Computed values

[transition-state theory on RPBE with PBEsol's prefactor] a single P adatom on Rh(111) (remark: the same calculation in r2SCAN+rVV10 missed its lab check on barriers): rate per path of hopping in the easiest direction (25 °C) = 300000 s⁻¹, rate per path of hopping in the easiest direction (100 °C) = 8.6e+06 s⁻¹, rate per path of hopping in the easiest direction (250 °C) = 4e+08 s⁻¹, rate per path of hopping in the easiest direction (400 °C) = 3.3e+09 s⁻¹